GGA-PBEsol gives CsPbI3 (Cmcm) (+1.6% biaxial strain in the (001) plane) an onset of strong absorption (10 per μm) of 2.602 eV, a reflectance at 589 nm of 21.99 %, a refractive index at 589 nm of 2.766, an extinction coefficient at 589 nm of 0.003, a refractive index at 193 nm of 1.818 and an extinction coefficient at 193 nm of 1.202. When unstrained CsPbI3 (phase not stated) is measured, the refractive index is 2.46 (at 435 nm).

GGA-PBEsol gives cubic Zr6InBi (Pm-3) (remark: without LO-TO splitting) a highest zone-center phonon frequency of 235 cm⁻¹.

LDA predicts that Mg2Au2Ga (Immm) has a volume of 18.2 Å³ per atom.

HSE06 gives tetragonal Ca2MoO5 (I4mm) a mean electron effective mass of 3.41 electron masses.